DFT results

crystal, symmetry, case, method, volume [Å³ per atom]
ordered In2S2.5Se0.5, C2, pressure: 4 GPa, PBE, 22.2
Ru4HgPb, P-6m2, -, MACE-MPA-0 (machine-learned potential), 16.5
LuAP, R3c, -, PBE, 10.3
MoSb2, Pnnm, +1.6% biaxial strain in the (001) plane, PBEsol, 22.4